- LaYTa₂O₈ (No. 5), Cuᵢ⁰, calculated in a cell of 24 atoms: r2SCAN total magnetic moment per cell 1 Bohr magnetons, largest atomic spin magnetic moment 0.064 Bohr magnetons
- AuNiPdSn (P3m1), (11-20) surface, 4.0 Å film: WC (remark: doubtful) D(E) averaged from about 0.2 eV below to about 0.2 eV above E_F 0.663 states/eV per atom
- ε-InSe, free-standing 2D crystal, 2-layer stack: PBE+D3(BJ) energy of cleavage 0.30 J/m²
- YLuScAlO₆ (No. 146): PBEsol m_e* 2.07 mₑ
- Ga2Al2GeO8 (C2/m), Pb substituting for Ga, 1 in 4: PBEsol (remark: doubtful) total magnetic moment per cell 0.287 Bohr magnetons, largest atomic spin magnetic moment 0.073 Bohr magnetons
- TiIrO₄ (No. 65): PBEsol D(E) averaged from about 0.2 eV below to about 0.2 eV above E_F 0.371 states/eV per atom
- ZrTiCoSi2 (I-4m2), (100) surface, 3.8 Å film: PBE work function φ 3.68 eV
- zinc-blende BP (F-43m), (110) surface, 16.0 Å film: PET-OMat-S (machine-learned potential) γ_surf 1.92 J/m²
- C (No. 227), Ge_C, sublattice concentration 1/54: PBEsol a-axis length 3.600 angstrom, ⟨d⟩ from the doped site to its 4 NNs 1.769 angstrom, relative change in volume per atom 3.671 %
- TiPtSi₂ (No. 31): PBEsol formation energy -0.65 eV/atom
- IrRh₂Co₉ (No. 189): PBE formation energy 0.05 eV/atom
- HfTiC₂ (No. 123): MACE-MPA-0 (machine-learned potential) (remark: without LO-TO splitting) highest-frequency Γ mode without LO–TO splitting 609 cm-1